DFT results

We ran r²SCAN on 119Sn Mössbauer spectroscopy of Ba$_{2}$GaPt$_{6}$Sn (C2/m) and found that its Sn isomer shift δ (vs. CaSnO$_{3}$ or SnO$_{2}$) is 1.52 mm/s, its electric quadrupole splitting at the tin nucleus is 1.36 mm/s, its electric field gradient (EFG) V$_{zz}$ at tin nuclei is -16.4 ×10²¹ V/m² and its EFG asymmetry parameter η at the Sn site is 0.04.

We ran r²SCAN+rVV10 on 119Sn Mössbauer spectroscopy of La$_{3}$Sb$_{2}$Sn (Immm) and found that its Sn isomer shift δ (vs. CaSnO$_{3}$ or SnO$_{2}$) is 2.15 mm/s, its electric quadrupole splitting at the tin nucleus is -0.89 mm/s, its electric field gradient (EFG) V$_{zz}$ at tin nuclei is 9.78 ×10²¹ V/m² and its EFG asymmetry parameter η at the Sn site is 0.81.

We ran r²SCAN on 119Sn Mössbauer spectroscopy of In$_{2}$SnSr$_{8}$ (C2/m) and found that its Sn isomer shift δ (vs. CaSnO$_{3}$ or SnO$_{2}$) is 1.97 mm/s, its electric quadrupole splitting at the tin nucleus is -0.59 mm/s, its electric field gradient (EFG) V$_{zz}$ at tin nuclei is 6.52 ×10²¹ V/m² and its EFG asymmetry parameter η at the Sn site is 0.79.

We ran r²SCAN on 119Sn Mössbauer spectroscopy of Co$_{4}$La$_{3}$Sn$_{4}$ (I$\bar{4}$3m) and found that its Sn isomer shift δ (vs. CaSnO$_{3}$ or SnO$_{2}$) is 1.79 mm/s, its electric quadrupole splitting at the tin nucleus is 0.93 mm/s, its electric field gradient (EFG) V$_{zz}$ at tin nuclei is -11.3 ×10²¹ V/m² and its EFG asymmetry parameter η at the Sn site is 0.06.